{"compound": "HfS2", "space_group": "P42/nmc", "method": "DFT-LDA", "calculated smallest direct gap [eV]": 0.491}
{"compound": "cubic perovskite calcium hafnium oxide", "system": "at a pressure of 8 GPa", "method": "GGA-PBEsol", "mean electron effective mass [electron masses]": 0.49}
{"compound": "orthorhombic SnMoS4", "space_group": "Imma, No. 74", "system": "at a pressure of 1.5 GPa", "method": "SevenNet-0 (machine-learned potential)", "volume [Å³ per atom]": 22}
{"compound": "trigonal HfVPtTe6", "space_group": "P3m1, No. 156", "system": "(0001) biaxial strain, ε = +0.75%", "method": "PBE+D3(BJ)", "density of states within about 0.2 eV of the Fermi level [states/eV per atom]": 0.512, "spin polarisation near the Fermi level [%]": 52.04, "largest spin moment on one atom [μB]": 1.681, "energy relative to the unstrained cell [meV/atom]": 0.985, "mean in-plane stress, positive in tension [GPa]": 0.800}